Simulation summary

[DFT-HSE06] InGaAl2O6 (C2/c), (100) surface, 8.0 Å film: surface energy σ = 0.34 J m-2
[DFT (LDA)] monoclinic Ga2Al2Sb3P (Pm, No. 6): atomic volume = 26.2 Å3/atom
[DFT-PBEsol] TaVPt14 (P4/mmm), neutral V-on-Pt antisite (site 1 of 5), 32-atom cell: density of electronic states g(E) within roughly 0.4 eV on either side of the Fermi level = 0.980 states/eV per atom, spin polarisation near the Fermi level = 12.94 %, total magnetic moment per cell = 1.335 μ_B, largest on-site spin moment = 0.700 μ_B
[PET-MAD-S 1.6 (machine-learned potential)] Sc2Zn3Ge (Fmmm): ΔH_f = -0.54 eV per atom
[DFT-PBEsol] hexagonal Zr5Sn3S (P63/mcm, No. 193), neutral Zr antisite on the Sn site, 36-site supercell: density of electronic states g(E) within roughly 0.4 eV on either side of the Fermi level = 0.574 states/eV per atom
[DFT-r2SCAN] trigonal Ti3TaSn2(10-10) surface (P-3m1, No. 164), d_slab = 12.1 Å: avg. NN distance r_NN = 2.761 Å, z_max − z_min of the slab's atomic positions = 11.13 Å, minimum nearest-neighbour distance = 2.700 Å
[DFT-PBEsol] tetragonal BaIn4Bi2(001) surface (P42/mnm, No. 136), d_slab = 8.0 Å: WF = 3.57 eV
[MS0] Nb2W2S7Te (P3m1), Ta substituting for W (site 2 of 2), 1 in 6: density of electronic states g(E) within roughly 0.4 eV on either side of the Fermi level = 0.494 states/eV per atom
[optB88-vdW] delafossite ScAgO2(11-20) surface, d_slab = 8.0 Å: conduction band minimum below the vacuum level = 2.92 eV
[DFT-r2SCAN] hexagonal TaNb2CN2 (P-6m2, No. 187), substitutional Cl impurity at the N site (next to 3 Nb and 3 Ta), on 1 of 16 sublattice sites: a = 3.021 Å, lattice constant c = 16.75 Å, ⟨d_NN⟩ (dopant site, 6-fold coordination) = 2.384 Å, relative change in volume per atom = 2.104 %
[r2SCAN+SOC] orthorhombic Ag2SnSeTe2 (Cmc21, No. 36) (remark: doubtful: the gap is so narrow that the bands may be crossed or inverted): calculated band gap = 0.12 eV
[DFT-PBEsol] trigonal CsMnO6At (P312, No. 149), neutral Cu interstitial, 27-site supercell: total magnetic moment per cell = 8 μ_B, largest on-site spin moment = 2.419 μ_B
[DFT-PBEsol] tetragonal ScFe4Si2 (P42/mnm, No. 136): density of electronic states g(E) within roughly 0.4 eV on either side of the Fermi level = 0.840 states/eV per atom, spin polarisation near the Fermi level = -3.79 %, largest on-site spin moment = 0.952 μ_B
[MS-PBEl] Y2SiS (I41/amd), (001) surface, 11.3 Å film: density of electronic states g(E) within roughly 0.2 eV on either side of the Fermi level = 0.118 states/eV per atom
[DFT-r2SCAN] hR24-tungsten triboride(10-10) surface, d_slab = 6.0 Å: avg. NN distance r_NN = 1.801 Å, z_max − z_min of the slab's atomic positions = 4.589 Å, minimum nearest-neighbour distance = 1.587 Å
[DFT-HSE06] cubic HgF2 (mercury difluoride) (Fm-3m, No. 225), (110)-oriented surface, d_slab = 9.8 Å: calculated lowest direct band-gap energy E_dir = 2.859 eV
[DFT-PBEsol] La2Ir3AgGa4 (P-4m2), neutral Ga vacancy (site 2 of 3), 30-atom cell, from the pure elements: E_f = 2.14 eV
[DFT-r2SCAN] tetragonal Ta3Nb5 (P4/mmm, No. 123), neutral vacant Nb site (site 2 of 3), 32-site supercell: density of electronic states g(E) within roughly 0.4 eV on either side of the Fermi level = 1.305 states/eV per atom
[DFT-PBEsol] BaAu (Pnma), (100) surface, 4.1 Å film (remark: doubtful): density of electronic states g(E) within roughly 0.2 eV on either side of the Fermi level = 1.452 states/eV per atom
[DFT-r2SCAN] tetragonal Mg2Cd3Se5 (I-4m2, No. 119), substitutional Bi impurity at the Se site (site 1 of 3), on 1 of 25 sublattice sites: a = 4.293 Å, lattice constant c = 30.51 Å, ⟨d_NN⟩ (dopant site, 4-fold coordination) = 2.843 Å, relative change in volume per atom = 1.184 %
[DFT-r2SCAN] ThSi2-type yttrium disilicide: a = 3.995 Å, lattice constant c = 14.41 Å; vs measured: a = 4.04, c = 13.42 Å (alpha-ThSi2 type)
[DFT-HSE06] AuCrTe2 (R-3m), (11-20) surface, 9.9 Å film: calculated band gap = 0.00 eV
[DFT (LDA)] Pd2Si (P31m), Co substituting for Pd (4-fold site), 1 in 18 (remark: doubtful: it includes the strain energy of another functional's geometry): substitution energy E_sub = 0.58 eV
[GAM] trigonal MgCd5S4Te2 (P3m1, No. 156), substitutional Se impurity at the Te site (next to 4 Cd), on 1 of 8 sublattice sites: calculated largest energy gap near the Fermi level = 0.333 eV, calculated HOMO-LUMO gap = 0.333 eV
[DFT-r2SCAN] orthorhombic Ba2Co3O5 (Immm, No. 71): density of electronic states g(E) within roughly 0.4 eV on either side of the Fermi level = 0.335 states/eV per atom, spin polarisation near the Fermi level = -60.95 %, largest on-site spin moment = 2.595 μ_B
[HISS] monoclinic CrFe5Ni6 (C2/m, No. 12): density of electronic states g(E) within roughly 0.4 eV on either side of the Fermi level = 0.303 states/eV per atom, spin polarisation near the Fermi level = -34.64 %, largest on-site spin moment = 3.343 μ_B
[MACE-MPA-0 (machine-learned potential)] MoMnFeAl (P4mm), V substituting for Mn, 1 in 8: substitution energy E_sub = 0.26 eV
[TPSS] BaSrCaTaO6 (Cm) (remark: doubtful: it includes the strain energy of another functional's geometry): ΔH_f = -2.83 eV per atom
[DFT-HSE06] orthorhombic Y6Rh5Ga(001) surface (Immm, No. 71), d_slab = 7.2 Å: calculated band gap = 0.00 eV
[DFT-HSE06] monoclinic In2Ga5As5Sb2 (Cm, No. 8), substitutional Fe impurity at the Ga site (site 5 of 5), on 1 of 15 sublattice sites (remark: doubtful: the moment doesn't fit the electron count, so bands are partly filled on this k-mesh): calculated HOMO-LUMO gap = 0.000 eV, total magnetic moment per cell = 4 μ_B, largest on-site spin moment = 3.380 μ_B
[r2SCAN+SOC] monoclinic Ti2Nb2C3(001) surface (C2/m, No. 12), d_slab = 5.3 Å (remark: doubtful: it includes the strain energy of another functional's geometry): surface energy σ = 2.58 J m-2
[DFT-PBEsol] Rb2KNb3O9 (P3m1): elastic modulus C44 = 28.99 GPa, Hill-averaged Poisson ratio = 0.354, polycrystalline longitudinal sound velocity = 5.521 km/s, isotropic aggregate V_S = 2.621 km/s, Debye temperature Θ_D from the average sound velocity = 371.2 K